Calculated properties

Li3Ga2BH12 (P1)
functional: a learned potential, on a structure that the potential relaxed and DFT didn't
volume by a learned potential, on a structure that it relaxed and DFT didn't: 10.65 Å³ per atom
formation energy by a learned potential, on a structure that it relaxed and DFT didn't: -0.196 eV per atom
energy above rivals by a learned potential, on a structure that it relaxed and DFT didn't: 39 meV per atom

cubic Ra2PaTiO6 (Fm-3m, #225)
functional: r2SCAN
volume: 15.7 Å³/atom

delafossite AgNiO2 (R-3m, #166)
functional: r2SCAN+U
net magnetic moment: 0.25 μB/atom

orthorhombic WO3 (Pnma, #62), temperature: 300
functional: Boltzmann equation in PET-MAD, on a structure that the potential relaxed and DFT didn't
mean lattice thermal conductivity at 300 K by the Boltzmann equation in a learned potential: 8.36 W/(m K)
lattice thermal conductivity in its best direction at 300 K by the Boltzmann equation in a learned potential: 14.70 W/(m K)
lattice thermal conductivity in its worst direction at 300 K by the Boltzmann equation in a learned potential: 1.51 W/(m K)
ratio of the best direction's lattice thermal conductivity to the worst's at 300 K by the Boltzmann equation in a learned potential: 9.71
mean lattice thermal conductivity with one isotope of each element at 300 K by the Boltzmann equation in a learned potential: 8.38 W/(m K)
mean width of the phonons, as a share of their frequency, at 300 K by the Boltzmann equation in a learned potential: 2.8 %